Simulation summary

At the r²SCAN+rVV10 level, Mo3Zn in Pm-3n (remark: doubtful: the average over energy may be far from the value at the Fermi level itself, and can even change the other way) shows a DOS within ~0.2 eV of E_F of 0.609 states/eV per atom.
At the BLYP level, ordered Zr0.5Hf0.5N in P-6m2 shows a DOS within ~0.2 eV of E_F of 0.260 states/eV per atom.
At the DFT-PBEsol level, RuNiSrGe2 in I-4m2 (+3% biaxial strain in the (001) plane, other dimensions held) shows a DOS within ~0.2 eV of E_F of 0.516 states/eV per atom, an energy relative to the unstrained structure of 24.01 meV atom⁻¹ and an avg. in-plane stress (+ = tension) of 6.297 GPa.
According to r²SCAN+SOC, TaW2MoP4 in Amm2 has a DOS within ~0.2 eV of E_F of 0.351 states/eV per atom.
At the DFT-r2SCAN level, rutile MoO2 in P42/mnm shows a DOS within ~0.2 eV of E_F of 0.200 states/eV per atom and a spin polarisation in the vicinity of the Fermi level of 100 %.
At the optB88-vdW level, PdNiSc2 in P4/mmm (remark: doubtful) shows a DOS within ~0.2 eV of E_F of 0.635 states/eV per atom.
At the DFT-HSE06 level, TiRh2 in Cmmm shows a DOS within ~0.2 eV of E_F of 0.457 states/eV per atom.
At the MS2 level, Sc2NO in R-3m shows a DOS within ~0.2 eV of E_F of 0.268 states/eV per atom and an average Fermi velocity of 6.850 10⁵ m/s.
According to DFT (LDA), Ta2CSb in P63/mmc has a DOS within ~0.2 eV of E_F of 0.500 states/eV per atom.
According to DFT-HSE06, Heusler InPd2Zr has a DOS within ~0.2 eV of E_F of 0.517 states/eV per atom and an average Fermi velocity of 5.392 10⁵ m/s.
At the DFT-r2SCAN level, Ga3NPSb in P3m1 (+1.5% shear strain between [0001] and [11-20]) shows a DOS within ~0.2 eV of E_F of 0.146 states/eV per atom, an energy relative to the unstrained structure of 0.499 meV atom⁻¹ and a shearing stress (τ) of 0.541 GPa.
According to DFT-PBEsol, Mo2TaTiO6 in R3 (on the lattice of TiVMo2O6) (remark: doubtful: it relaxed to a cell whose proportions differ from the given one's by over 8%) has a DOS within ~0.2 eV of E_F of 0.678 states/eV per atom.
According to DFT-HSE06, Ga2AuZr in P4/mmm (at 1.5 GPa) has a DOS within ~0.2 eV of E_F of 0.287 states/eV per atom and an average Fermi velocity of 7.959 10⁵ m/s.
At the DFT-PBEsol level, Pt5Mo in Cmmm shows a DOS within ~0.2 eV of E_F of 1.092 states/eV per atom, a G_VRH of 105.3 GPa, an isotropic Young's modulus in the Voigt–Reuss–Hill (VRH) scheme of 281.8 GPa, a Hill-averaged Poisson ratio of 0.338, a longitudinal sound velocity v_l (polycrystalline) of 4.663 km/s and a v_t (polycrystal) of 2.309 km/s.
According to DFT-HSE06, VZrAs2 in P63mc (remark: not the ground state) has a DOS within ~0.2 eV of E_F of 0.206 states/eV per atom, a spin polarisation in the vicinity of the Fermi level of -21.12 % and a max. atomic spin moment m_s of 2.405 Bohr magnetons.
At the GFN1-xTB (tight binding) level, Si5C in I-4m2 (at 10 GPa) shows a DOS within ~0.2 eV of E_F of 0.077 states/eV per atom.
At the DFT-HSE06 level, ordered TlAl0.5Ga0.5S2 in I-42m shows a DOS within ~0.2 eV of E_F of 0.056 states/eV per atom.
According to LDA (VWN)+SOC, Zr2MoB6 in P6/mmm has a DOS within ~0.2 eV of E_F of 0.433 states/eV per atom.
At the r²SCAN+rVV10 level, AuBe5-type Ni5Zr (remark: doubtful: the cells may be in different spin or electronic states, so their differences needn't come from the stated change) shows a DOS within ~0.2 eV of E_F of 0.760 states/eV per atom.
At the SOGGA level, CuRu2Hf3 in P4/mmm shows a DOS within ~0.2 eV of E_F of 0.509 states/eV per atom.
According to WC, Ca2HfVN4 in P2/m has a DOS within ~0.2 eV of E_F of 0.387 states/eV per atom.
At the WC level, AlZr6Mg in P4/mmm shows a DOS within ~0.2 eV of E_F of 0.838 states/eV per atom.
At the DFT-HSE06 level, IrCoTa2Zr2Si4 in C222 shows a DOS within ~0.2 eV of E_F of 0.464 states/eV per atom, a spin polarisation in the vicinity of the Fermi level of 16.90 % and a max. atomic spin moment m_s of 1.838 Bohr magnetons.
At the HISS level, Cu5Au in P-62m shows a DOS within ~0.2 eV of E_F of 0.232 states/eV per atom.
According to DFT-r2SCAN, ordered Sn0.6Si0.4 in Imm2 (+1% uniaxial strain along [010]) has a DOS within ~0.2 eV of E_F of 0.037 states/eV per atom, an energy relative to the unstrained structure of 0.851 meV atom⁻¹ and a uniaxial stress (+ tensile, − compressive) of 0.949 GPa.
At the r²SCAN-L level, SnGe3C2 in P3m1 (at 2.5 GPa) shows a DOS within ~0.2 eV of E_F of 0.119 states/eV per atom.
According to DFT-r2SCAN, Pt5Mg in Cmmm (+1.5% uniaxial strain along [100], other dimensions held) has a DOS within ~0.2 eV of E_F of 0.749 states/eV per atom.
According to DFT-PBEsol, AlNi2La2 in Immm has a DOS within ~0.2 eV of E_F of 0.798 states/eV per atom.
According to HSE03, Pd2PtMg in P4/mmm has a DOS within ~0.2 eV of E_F of 0.633 states/eV per atom.
According to BEEF-vdW, CoTiSi in P4/nmm has a DOS within ~0.2 eV of E_F of 0.846 states/eV per atom, a G_VRH of 90.99 GPa, an isotropic Young's modulus in the Voigt–Reuss–Hill (VRH) scheme of 231.8 GPa, an elastic modulus C11 of 252.5 GPa, an elastic modulus C12 of 144.9 GPa and an elastic modulus C13 of 101.7 GPa.
According to DFT-HSE06, ZnCuTeF in P4/nmm has a DOS within ~0.2 eV of E_F of 0.203 states/eV per atom.
At the rSCAN level, Zn6Mo in Fm-3m shows a DOS within ~0.2 eV of E_F of 0.635 states/eV per atom.